DFT results

We ran r2SCAN on potassium dithiomolybdate (C2/c) and found that its lowest optical phonon at the zone centre (negative if imaginary) is 42.49 cm⁻¹.